Relaxed structures from a DFT study of the aqueous cleavage of the Sc-O bond of Sc(OH)2(H2O)-OSc(OH)2(H2O) (a cluster model of Sc2O3) by F⁻; 3 further explicit waters

They can include metastable forms and fragments. Learned potentials proposed many of the starting structures.

The products' complex (1 F, 14 H, 10 O and 2 Sc atoms, charge -1, singlet), relaxed in B3LYP-D4 in a continuum of water:
27
pbc="F F F"
O 0.406 0.531 -1.638
Sc -1.687 0.576 -0.847
O -1.045 1.608 0.798
O -1.954 2.077 -2.165
O -1.098 -1.306 0.202
Sc 2.313 -0.7 1.588
O 1.325 1.301 1.674
O 3.67 0.117 2.821
O -3.605 0.281 -0.349
F 3.139 -2.484 1.546
O 0.488 -1.351 2.238
O 2.464 -0.388 -0.423
O -1.959 -1.017 -2.517
H 0.701 1.282 -2.171
H -1.656 1.721 1.539
H 1.236 0.161 -1.159
H -2.847 2.351 -2.415
H 1.837 2.068 1.38
H 4.448 -0.401 3.071
H -4.305 0.859 -0.68
H 0.365 1.436 1.32
H 0.439 -2.233 2.633
H -0.477 -1.337 1.013
H 2.906 -1.061 -0.959
H -0.914 -2.099 -0.322
H -2.845 -1.045 -2.912
H -1.345 -0.946 -3.265

The reactants' complex (1 F, 14 H, 10 O and 2 Sc atoms, charge -1, singlet), relaxed in B3LYP-D4 in a continuum of water:
27
pbc="F F F"
O 0.423 -1.769 -1.665
Sc -1.294 -1.271 -0.389
O -1.661 -3.16 0.154
O 0.24 -1.18 1.343
O -0.679 0.769 -0.785
Sc 1.271 1.431 -0.546
O -2.592 -0.299 1.14
O 1.953 3.238 -1.013
O 0.409 2.354 1.325
F -0.942 0.727 2.749
O 2.401 0.269 0.672
O 1.735 0.362 -2.237
O -2.695 -1.27 -1.803
H 1.011 -0.972 -1.944
H -1.206 -3.598 0.886
H 2.663 0.215 -2.47
H 1.116 -0.763 1.101
H -2.032 0.154 1.853
H 2.492 3.394 -1.801
H 1.01 2.847 1.902
H -0.127 1.742 1.924
H 3.093 -0.266 0.258
H -0.128 -0.548 2.012
H 1.021 -2.465 -1.354
H -1.379 1.405 -0.584
H -2.881 -0.478 -2.325
H -3.225 -0.871 1.6

A reactant or product on its own (8 H, 7 O and 2 Sc atoms, singlet), relaxed in B3LYP-D4 in a continuum of water:
17
pbc="F F F"
O 0.178 -0.255 2.208
Sc 1.405 0.566 0.849
O 2.869 1.703 1.48
O 1.888 -1.081 -0.47
O 0.124 1.323 -0.363
Sc -1.323 0.286 -1.085
O -0.322 -1.305 -1.788
O -2.601 1.175 -2.273
O -2.019 -0.358 0.86
H 0.241 -0.267 3.172
H 3.122 2.611 1.27
H 1.081 -1.298 -1.062
H 2.239 -1.917 -0.128
H -0.393 -1.729 -2.654
H -2.726 2.103 -2.509
H -2.526 -1.177 0.973
H -1.237 -0.38 1.521
